## As2 Bi4 S3 in P$\bar{3}$m1, (0001) face, terminated by S over Bi
r2SCAN+rVV10 results
cleavage energy: 18.8 meV/Å²
tensile surface stress averaged over directions: 0.2 N/m

## SnO in Pmn21, (010) surface, ending in Sn over O
r2SCAN+rVV10 results
cleavage energy: 24.2 meV/Å²
tensile surface stress averaged over directions: -0.1 N/m

## BN in Fmm2, (010) surface, ending in BN over BN
r2SCAN+rVV10 results
cleavage energy: 24.6 meV/Å²
tensile surface stress averaged over directions: 0.0 N/m

## NbF4 in I4/mmm, (001) surface, ending in F over NbF2
r2SCAN+rVV10 results
cleavage energy: 29.3 meV/Å²
tensile surface stress averaged over directions: -0.3 N/m